[LAK on r²SCAN geometries] amorphous oxide with a metal composition of In:Ga:Zn = 2:1:1, O atom (bonded to 2 In, 1 Ga and 1 Zn at 1.94 to 2.32 Å), defect-free, quenched sample 1 (remark: such values missed their lab check; a learned potential made the glass): ¹⁷O quadrupole coupling constant (C_Q) = 2.17 MHz
[HSE06 on r²SCAN geometries] amorphous oxide with a metal composition of In:Ga:Zn = 1:3:2, O atom (bonded to 1 In, 1 Ga and 1 Zn; 2.95 Å from the defect) at an O vacancy holding one H (charge -1; as H on metal; the missing O was bonded to 2 In and 1 Ga; nearest metals Ga at 1.8 Å, In at 1.8 Å, In at 2.0 Å, Ga at 3.2 Å and Ga at 3.2 Å) (remark: such values missed their lab check; a learned potential made the glass; it may ionize in a larger cell; metals trap two of the electrons, and in HSE06 such forms are almost never as stable as charge +1): ¹⁷O quadrupole coupling constant (C_Q) = 4.81 MHz
[r2SCAN meta-GGA] amorphous InGaZnO4, O atom (bonded to 1 In and 2 Ga; 2.55 Å from the defect) at interstitial H (charge -1; as H on metal; nearest metals Ga at 1.6 Å, Zn at 1.8 Å, Ga at 2.9 Å, In at 3.0 Å and Ga at 3.2 Å) (remark: such values missed their lab check; a learned potential made the glass; usually not the lowest form at this charge): ¹⁷O quadrupole coupling constant (C_Q) = 5.53 MHz, EFG tensor asymmetry = 0.41
[HSE06 on r²SCAN geometries] amorphous Ga-Zn-O with Ga:Zn = 1:1, O atom (bonded to 3 Ga; 3.18 Å from the defect) at an O vacancy holding one H (charge +1; as H on metal; the missing O was bonded to 2 Ga and 1 Zn; nearest metals Zn at 1.9 Å, Ga at 2.1 Å, Ga at 2.2 Å, Ga at 3.2 Å and Zn at 3.2 Å) (remark: such values missed their lab check; a learned potential made the glass): ¹⁷O quadrupole coupling constant (C_Q) = 5.60 MHz
[LAK on r²SCAN geometries] amorphous oxide with a metal composition of In:Ga:Zn = 1:1:4, O atom (of a hydroxyl; neighbours Zn at 2.20 Å (which has 6 O), In at 2.22 Å (5 O), Zn at 2.30 Å (4 O), In at 2.53 Å (5 O); H at 0.984 Å; 0.98 Å from the defect) at interstitial H (charge -1; as a hydroxyl; nearest metals Zn at 2.2 Å, Zn at 2.7 Å, In at 2.7 Å, Zn at 2.7 Å and Zn at 2.8 Å) (remark: such values missed their lab check; a learned potential made the glass; it may ionize in a larger cell; metals trap two of the electrons, and in HSE06 such forms are almost never as stable as charge +1): ¹⁷O quadrupole coupling constant (C_Q) = -4.94 MHz, EFG tensor asymmetry = 0.35
[r2SCAN meta-GGA] amorphous oxide with a metal composition of In:Ga:Zn = 3:2:1, O atom (bonded to 2 In and 2 Zn; 3.45 Å from the defect) at an O vacancy (charge 0; the missing O was bonded to 2 In, 1 Ga and 1 Zn; nearest metals Zn at 1.7 Å, Ga at 1.7 Å, In at 2.6 Å, In at 3.0 Å and In at 3.7 Å) (remark: such values missed their lab check; a learned potential made the glass; the sign means little, as η is near 1): ¹⁷O quadrupole coupling constant (C_Q) = -1.81 MHz, EFG tensor asymmetry = 0.98
[r2SCAN meta-GGA] amorphous oxide with a metal composition of In:Ga:Zn = 5:1:3, O atom (bonded to 2 In and 1 Ga at 1.84 to 2.11 Å), defect-free, quenched sample 4 (remark: such values missed their lab check; a learned potential made the glass): ¹⁷O quadrupole coupling constant (C_Q) = 4.46 MHz, EFG tensor asymmetry = 0.56
[HSE06 on r²SCAN geometries] amorphous In-Ga-Zn oxide (In:Ga:Zn = 1:2:1), O atom (bonded to 2 Ga and 1 Zn; 2.61 Å from the defect) at interstitial H (charge +1; as a hydroxyl; nearest metals Zn at 2.4 Å, Zn at 2.5 Å, Zn at 2.7 Å, Ga at 3.1 Å and Ga at 3.1 Å) (remark: such values missed their lab check; a learned potential made the glass): ¹⁷O quadrupole coupling constant (C_Q) = 6.07 MHz
[HSE06 on r²SCAN geometries] amorphous In-Ga-Zn oxide (In:Ga:Zn = 3:1:1), O atom (bonded to 2 In and 1 Zn; 3.70 Å from the defect) at interstitial H (charge -1; as H on metal; nearest metals In at 1.9 Å, In at 2.0 Å, In at 2.7 Å, Zn at 2.9 Å and In at 3.2 Å) (remark: such values missed their lab check; a learned potential made the glass; usually not the lowest form at this charge; includes a lasting rearrangement of the glass): ¹⁷O quadrupole coupling constant (C_Q) = 5.55 MHz
[r2SCAN meta-GGA] amorphous oxide with a metal composition of In:Ga:Zn = 4:2:3, O atom (bonded to 2 In and 2 Zn; 3.82 Å from the defect) at interstitial H (charge +1; as a hydroxyl; nearest metals Zn at 2.3 Å, Zn at 2.4 Å, In at 2.7 Å, In at 2.8 Å and Ga at 2.9 Å) (remark: such values missed their lab check; a learned potential made the glass; the structure isn't a minimum in HSE06; includes a lasting rearrangement of the glass): ¹⁷O quadrupole coupling constant (C_Q) = 1.45 MHz, EFG tensor asymmetry = 0.17
[HSE06 on r²SCAN geometries] amorphous oxide with a metal composition of In:Ga:Zn = 1:1:2, O atom (bonded to 1 Ga and 2 Zn; 3.14 Å from the defect) at interstitial H (charge +1; as a hydroxyl; nearest metals Zn at 2.5 Å, Zn at 2.6 Å, Zn at 2.6 Å, Zn at 2.9 Å and Zn at 3.0 Å) (remark: such values missed their lab check; a learned potential made the glass; includes a lasting rearrangement of the glass): ¹⁷O quadrupole coupling constant (C_Q) = 4.83 MHz
[HSE06 on r²SCAN geometries] amorphous oxide with a metal composition of In:Ga:Zn = 3:1:2, O atom (bonded to 2 In, 1 Ga and 1 Zn; 3.33 Å from the defect) at interstitial H (charge +1; as a hydroxyl; nearest metals In at 2.5 Å, Zn at 2.5 Å, Zn at 2.5 Å, Ga at 2.7 Å and Ga at 3.0 Å) (remark: such values missed their lab check; a learned potential made the glass): ¹⁷O quadrupole coupling constant (C_Q) = 2.49 MHz
[HSE06 on r²SCAN geometries] amorphous oxide with a metal composition of In:Ga:Zn = 10:1:1, O atom (bonded to 3 In and 1 Zn; 3.26 Å from the defect) at interstitial H (charge -1; as a hydroxyl; nearest metals In at 2.6 Å, Ga at 2.7 Å, In at 2.7 Å, In at 3.1 Å and Zn at 3.2 Å) (remark: such values missed their lab check; a learned potential made the glass; metals trap two of the electrons, and in HSE06 such forms are almost never as stable as charge +1; includes a lasting rearrangement of the glass): ¹⁷O quadrupole coupling constant (C_Q) = 2.03 MHz
[LAK on r²SCAN geometries] amorphous In-Zn-O with In:Zn = 1:2, O atom (bonded to 3 In and 2 Zn at 2.05 to 2.33 Å), defect-free, quenched sample 1 (remark: such values missed their lab check; a learned potential made the glass): ¹⁷O quadrupole coupling constant (C_Q) = -2.35 MHz
[LAK on r²SCAN geometries] amorphous In-Ga oxide (In:Ga = 3:1), O atom (bonded to 2 In and 1 Ga at 1.93 to 2.14 Å), defect-free, quenched sample 4 (remark: such values missed their lab check; a learned potential made the glass): ¹⁷O quadrupole coupling constant (C_Q) = 5.38 MHz
[HSE06 on r²SCAN geometries] amorphous In-Ga-O with In:Ga = 2:1, O atom (bonded to 2 In and 2 Ga; 3.55 Å from the defect) at interstitial H (charge +1; as a hydroxyl; nearest metals In at 2.4 Å, In at 2.6 Å, In at 2.7 Å, In at 2.7 Å and Ga at 2.9 Å) (remark: such values missed their lab check; a learned potential made the glass; the sign means little, as η is near 1): ¹⁷O quadrupole coupling constant (C_Q) = -2.56 MHz